Computed values

DFT-r2SCAN predicts that KZn(CO3)F (space group P-6) has a density of 3.36 g/cm³, an energy above competing phases of -34 meV/atom and a cohesive energy of 4.77 eV/atom.

DFT-r2SCAN gives BiCs2H (space group Pnma) a density of 4.43 g/cm³ and an energy above competing phases of 13 meV/atom.

DFT-PBEsol predicts that TiCa4N4 (space group P-1) has a density of 3.18 g/cm³.

DFT-PBEsol gives BeOs2 (space group I4/mcm) a density of 18.41 g/cm³ and a states at Fermi level of 0.74 per eV per atom.

r2SCAN+rVV10 gives CdPdAs (space group F-43m) a density of 8.34 g/cm³, an energy above competing phases of 126 meV/atom, a cohesive energy of 3.18 eV/atom and a states at Fermi level of 0.39 per eV per atom.

DFT-r2SCAN gives PtK3H6 (space group R-3m) a density of 2.99 g/cm³, a cohesive energy of 2.55 eV/atom and a states at Fermi level of 0.014 per eV per atom.

r2SCAN+rVV10 gives ScKTe2 (space group I4/mcm) a density of 4.07 g/cm³ and a cohesive energy of 3.86 eV/atom.

DFT-r2SCAN gives MnVGe (space group Pnma) a density of 6.93 g/cm³, an energy above competing phases of 30 meV/atom, a cohesive energy of 4.20 eV/atom and a states at Fermi level of 0.32 per eV per atom.

r2SCAN+rVV10 predicts that Ni2K3P2 (space group C2/m) has a density of 3.01 g/cm³, an energy above competing phases of 6 meV/atom, a cohesive energy of 3.26 eV/atom and a states at Fermi level of 0.26 per eV per atom.

r2SCAN+rVV10 predicts that ferroelectric orthorhombic zirconium oxide has a density of 6.03 g/cm³, an energy above competing phases of 11 meV/atom and a cohesive energy of 7.68 eV/atom. In the lab, ZrO2 (monoclinic, P21/c) shows a cohesive energy of 7.63 eV per atom (atomization enthalpy at 298 K, thermochemical cycle). In the lab, ZrO2 (phase not stated) shows a density of 5.7 g/cm³ (298 K).

r2SCAN+rVV10 predicts that TaS3 (space group P-1) has a density of 6.06 g/cm³, an energy above competing phases of 75 meV/atom and a cohesive energy of 5.28 eV/atom. As measured, TaS3 (phase not stated) has a density of 5.959 g/cm³ (x-ray).

DFT-PBE predicts that NaZnSn (space group P4/nmm) has a density of 4.68 g/cm³, an energy above competing phases of 41 meV/atom, a cohesive energy of 1.91 eV/atom and a states at Fermi level of 0.33 per eV per atom.

r2SCAN+rVV10 gives HgNb3Ti (space group I4mm) a density of 9.70 g/cm³, an energy above competing phases of 57 meV/atom, a cohesive energy of 5.20 eV/atom and a states at Fermi level of 1.18 per eV per atom.

r2SCAN+rVV10 gives Cs2SeF6 (space group P-3m1) a density of 4.63 g/cm³, an energy above competing phases of -12 meV/atom and a cohesive energy of 3.53 eV/atom.

r2SCAN+rVV10 predicts that ThLa3 (space group P21/m) has a density of 7.76 g/cm³, an energy above competing phases of 78 meV/atom, a cohesive energy of 4.68 eV/atom and a states at Fermi level of 1.34 per eV per atom.

DFT-r2SCAN gives Ti4Tc (space group Pmmn) a density of 5.88 g/cm³, an energy above competing phases of 11 meV/atom, a cohesive energy of 5.25 eV/atom and a states at Fermi level of 1.07 per eV per atom.